Computed values

When SiGe (F-43m) with B on 3.7% of the Si sites (8.7×10²⁰ cm⁻³) (ordered alloy, periodic array of neutral dopants, at the undoped r2SCAN lattice, no spin-orbit coupling) is calculated with r²SCAN (remark: not checked against measurements), the shift of the valence band maximum on doping, referenced to the host atomic cores is 0.081 eV, the spectral weight retained by the valence band edge is 99 %, the B share of the VB edge is 2.0 %, the CBM shift upon doping, with host-core alignment is 0.065 eV, the Bloch character retained by the conduction band edge is 99 % and the B-projected weight of the conduction-band edge is 0.9 %.
We ran CCSD(T)//PBE0-D3(BJ) on the gas-phase reaction SeMe(NiPr2) → SeMe + NiPr2 (remark: not checked against measurements) and found that its bond dissociation enthalpy at 298 K is 197.7 kJ/mol.
We ran ωB97M-V//ωB97X-D3(BJ) on gaseous IrHCl (name: chlorohydridoiridium) and found that its Ir-centred 6s character of the orbital holding the additional electron in the structurally relaxed anion is 50 %, its Ir-centred 5d character of the orbital holding the additional electron in the structurally relaxed anion is 46 % and its r_rms (added-electron orbital, anion at its optimized geometry) is 1.6 angstrom.
We ran PBEsol on HSE06 geometries on an iron–germanium defect pair (Feᵢ–Ge_Si) in Si (silicon) (charge +1, spin 3/2, about Cs symmetry, nucleus: Si with 4 Si at 2.36 to 2.42 Å and 1 Fe at 2.71 Å, 2.71 Å from the atom with the most spin, mean of 2 alike) (remark: the isotropic part lacks core polarization) and found that its isotropic ²⁹Si hyperfine parameter A_iso is -4.27 MHz and its ²⁹Si anisotropic HFCC A_aniso (A∥ = A_iso + 2A_aniso) is -0.87 MHz.
We ran HSE on C-alloyed polar Pca2₁ ZrO₂ with C on 6.25% of cation sites (zero stress, single Zr₃₀C₂O₆₄ SQS, single domain, axis 1 ∥ long axis, axis 3 ∥ P (fluorite reference)) (remark: not checked against measurements) and found that its elastic stiffness constant C11 is 310 GPa, its elastic stiffness constant C22 is 359 GPa, its elastic stiffness constant C33 is 371 GPa, its elastic stiffness constant C23 is 121 GPa, its elastic stiffness constant C13 is 97 GPa and its elastic stiffness constant C12 is 113 GPa.
When a surface O atom (bonded to Si, and to Hf of the adsorbate; 0.1 Å above the adsorbate-free surface's top heavy atom) beside reacted Hf(NMe2)4 (turned into C8H25HfN4 (with H from the slab, on O)) on 4H-SiC(0001) surface whose top silicon atoms each carry one chemisorbed OH (adsorbed at an areal density of 1.02/nm²) is calculated with PBEsol ΔSCF on r²SCAN+rVV10 geometries (remark: its lab check passed, but had no case like this; an idealized termination; other products may be lower), the BE(O 1s) relative to E_vac of the surface prior to adsorption (single-line experimental calibration) is 534.76 eV.
We ran rev-vdW-DF2 on the bond scission of adsorbed C₂H₂ that gives CHC* and H* on ruthenium (101̄1) (remark: not checked against measurements) and found that its reaction energy at infinite separation of the adsorbed species is -0.27 eV.
When single Li atom on freestanding pristine monolayer 1H-WS₂ is calculated with rev-vdW-DF2 on r²SCAN+rVV10 geometries (remark: the same calculation in r2SCAN+rVV10 missed its lab check), the −ΔE_ads at the most stable site, relative to the free atom is 1.29 eV and the E_TS − E_free atom for penetration through the sheet is 3.45 eV.
We ran r²SCAN on a vacancy–sulfur defect pair (VGe–SGe) in Ge (germanium) (at the experimental lattice parameters, charge state -2) and found that its average partial charge from Bader analysis of 3 germanium atoms 2.7 Å away from the defect center is 0.09 e, its average partial charge from Bader analysis of 3 germanium atoms 3.1 Å away from the defect center is 0.24 e, its average partial charge from Bader analysis of 6 germanium atoms 4.1 Å away from the defect center is -0.02 e and its average partial charge from Bader analysis of 3 germanium atoms 5.0 Å away from the defect center is -0.03 e.
When a C atom (in C7H10Pt; bonded to H, 2 C and Pt) of reacted Pt(MeCp)Me3 (split into C7H10Pt (on Co) and 2 × CH3 (on Co)) on bare Co(0001) (coverage 1.19 per nm²) is calculated with r²SCAN ΔSCF on r²SCAN+rVV10 geometries (remark: not checked against measurements; other products may be lower), the core-level C 1s binding-energy shift (relative to C bonded to H, 2 C and Pt in gaseous Pt(MeCp)Me3, 1.43, 1.43 and 2.33 Å from its heavy neighbours, after adding the adsorbate-free surface's work function) is -0.78 eV, the initial-state part of the C 1s shift (relative to C bonded to H, 2 C and Pt in gaseous Pt(MeCp)Me3, 1.43, 1.43 and 2.33 Å from its heavy neighbours, after adding the adsorbate-free surface's work function) is 1.61 eV and the final-state (screening) part of the C 1s shift (relative to C bonded to H, 2 C and Pt in gaseous Pt(MeCp)Me3, 1.43, 1.43 and 2.33 Å from its heavy neighbours, after adding the adsorbate-free surface's work function) is -2.39 eV.
When the reaction [SiF₃(OH)(H₂O)] + HF ⇌ [SiF₄(H₂O)₂] in aqueous solution is calculated with ωB97M-V/C-PCM//B3LYP-D4 with no outer waters (remark: not checked against measurements, and ωB97M-V/SMD's mean absolute error on binding constants is 8.1 log units), the log K value for the reaction at 25 °C is 3.8.
We ran ωB97X-D3(BJ) on gaseous PdF3 (name: palladium trifluoride) and found that its ZPE is 0.151 eV.
When the aqueous conversion of [Sn(C6H6O7)(OH)2(H2O)2] (distorted octahedral, singlet, ligand bound by 1 alcohol O and 1 carboxyl O, protonated at carboxyl O ×2) to [Sn(C6H6O7)(OH)2(H2O)] (octahedral, singlet, ligand bound by 1 alcohol O and 2 carboxyl O, protonated at carboxyl O ×2) (balanced by liquid water; ligand, in any protonation state: citrate) is calculated with ωB97M-V/SMD//B3LYP-D4 with no outer waters (remark: not checked against measurements), the change in standard Gibbs free energy at 25 °C is 6.0 kJ/mol.
When the isolated neutral C–Hg diatomic system (lowest electronic state obtained, classical binary collision, repulsive part of the potential only, mercury on carbon at rest, incident energy in the lab frame) is calculated with scalar-relativistic r²SCAN (remark: not checked against measurements), the cross-section for nuclear stopping at an energy of 1770 eV is 536 eV Å², the cross-section for nuclear stopping at an energy of 5310 eV is 960 eV Å², the cross-section for nuclear stopping at an energy of 17701 eV is 1620 eV Å² and the cross-section for nuclear stopping at an energy of 53102 eV is 2250 eV Å².
We ran r²SCAN on V_OH defect (one H inside an O vacancy) in a-In-Ga-Zn-O with In:Ga:Zn = 4:2:3 (q = -1, H–Zn = 1.65 Å, H–Ga = 1.85 Å, nearest O at 2.50 Å from H) (remark: a learned potential made the glass; this method's wavenumbers just missed their lab check) and found that its highest H vibrational frequency in the harmonic approximation is 1487 cm^-1 and its net atomic charge of H from Bader analysis is -0.48 e.
When the reaction N-H* + MoCp2H2 → N-MoH2(C5H5)* + CpH (MoCp2H2 = bis(cyclopentadienyl)dihydridomolybdenum) on AlN(0001) slab in which three of every four top aluminum atoms carry NH₂ and the fourth carries NH₃ (cell footprint 1.00 nm², gas pressure set to 10 Pa) is calculated with transition-state theory on r²SCAN+rVV10 (remark: this method missed its lab check on sticking probabilities; the polar slab has an unscreened field), the Arrhenius activation energy for reaction from the adsorbed state (250 °C) is 3.19 eV, the log₁₀ of the Arrhenius prefactor for the surface reaction starting from the adsorbed state, in s⁻¹, at 250 °C is 12.5, the log10 of the forward rate constant from the adsorbed state (s⁻¹) at 250 °C is -18.2 and the decadic logarithm of the reaction probability per incident molecule at 250 °C is -29.5.
When ruthenium diffusion by exchange with a vacancy in Ti₂N (dititanium nitride) (P4₂/mnm) (substitutional on the Ti site, paired with V_Ti) is calculated with RPBE on r²SCAN geometries (remark: not checked against measurements), the solute–vacancy binding energy (positive = attractive) is 0.44 eV.
We ran scalar-relativistic r²SCAN on the isolated neutral Mg–Pt diatomic system (lowest electronic state obtained, classical binary collision, repulsive part of the potential only, magnesium on platinum at rest, incident energy in the lab frame) (remark: not checked against measurements) and found that its cross-section for nuclear stopping at an energy of 112 eV is 84.4 eV Å², its cross-section for nuclear stopping at an energy of 337 eV is 155 eV Å², its cross-section for nuclear stopping at an energy of 1125 eV is 268 eV Å² and its cross-section for nuclear stopping at an energy of 3374 eV is 404 eV Å².
When the reaction N-SiH(NMe2)2* + H → N-SiH(NMe2)(NMeCH2)* + H2 (hydrogen abstraction by a radical; following N-H* + SiH(NMe2)3 → N-SiH(NMe2)2* + HNMe2; the grafted Si is bonded to one NH of the surface) on NH₂/NH-terminated β-Si₃N₄(0001) (6.0 NH₂ nm⁻², 6.0 NH nm⁻²) (1.50 nm² surface cell) is calculated with HSE06-D3(BJ)//r²SCAN+rVV10 (remark: not checked against measurements), the ΔE‡ (from the adsorbed state) is 0.01 eV, the relative energy of the transition state (zero = separated reactants) is 0.06 eV, the ΔE‡_rev (adsorbed products) is 0.55 eV and the overall barrier height, largest energy difference between any state and a later, higher one, counting desorption is 0.06 eV.
When an O atom (bonded to 2 Ga and 1 Zn; 3.86 Å from the defect) at an O vacancy holding one H (charge -1; as H on metal; the missing O was bonded to 1 In and 2 Ga; nearest metals Ga at 1.5 Å, Ga at 1.7 Å, In at 2.7 Å, Zn at 3.1 Å and In at 3.5 Å) in amorphous 1:3:2 indium-gallium-zinc oxide is calculated with r²SCAN (remark: not checked against measurements; a learned potential made the glass; metals trap two of the electrons, and in HSE06 such forms are almost never as stable as charge +1; without the cell's charged background, about 0.2 eV higher per unit of positive charge; with the core hole its sign may differ), the initial-state oxygen 1s core-electron binding energy minus its mean value in the film without defects is -0.47 eV and the initial-state chemical shift of the O 1s XPS binding energy from the same atom's defect-free value is -0.23 eV.
When an In atom (with a share of the trapped electrons; neighbours O at 2.17, 2.23, 2.35 and 2.37 Å; nearest metal Ga at 2.71 Å; 1.99 Å from the defect) at an O vacancy (charge 0; the missing O was bonded to 1 In and 2 Ga; nearest metals Ga at 1.7 Å, In at 2.0 Å, Ga at 2.1 Å, Ga at 3.0 Å and Zn at 3.3 Å) in amorphous InGaZnO4 (cooled at 270 K/ps) is calculated with r²SCAN ΔSCF (remark: not checked against measurements; a learned potential made the glass), the In 3d chemical shift in binding energy, referenced to the average of all In sites in the defect-free film is -0.10 eV.
We ran PBEsol on HSE06 geometries on a hydrogen–fluorine defect pair (Hᵢ–F_O) in alpha-quartz silicon dioxide (P3₂21) (charge +1, spin 1/2, about C1 symmetry, nucleus: F with 2 Si at 1.73 to 1.79 Å, part of the defect, 3.77 Å from the atom with the most spin) (remark: this charge is never the stable one) and found that its Voronoi spin population of the atom is 0.001 electrons.
We ran r²SCAN+rVV10 on vacancy-compensated La-doped Pca2₁ HfO₂, La on 6.25% of cation sites and vacancies on 1.56% of O sites (0 GPa, one Hf₃₀La₂O₆₃ quasirandom supercell, spatially uniform +P to −P switching, tetragonal pathway) (remark: not checked against measurements; the tetragonal structure is distorted) and found that its transition-state energy for polarization switching, relative to the initial polar state is 71.4 meV per formula unit, its end-point energy difference of the switching path (final minus initial) at fixed dopant arrangement is 47.9 meV per formula unit and its P_s along c (ΔP/2) is 47.8 μC cm⁻².
We ran r²SCAN+rVV10 on monolayer WSe₂ with an adsorbed Mn_6 cluster (minimum-energy configuration found, non-reacted with the surface) (remark: this method missed its lab check; the program warned about an electronic state) and found that its per-atom dissociation energy of the supported cluster into isolated adatoms is 1.05 eV, its binding energy of one atom to the rest of the adsorbed cluster, relative to an isolated adatom (positive if bound) is 1.22 eV, its cluster binding energy per atom with respect to atoms in vacuum (> 0 if bound) is 1.58 eV, its ΔE of fission into supported clusters of size 4 and 2 is 1.85 eV and its ΔE of fission into supported clusters of size 3 and 3 is 1.72 eV.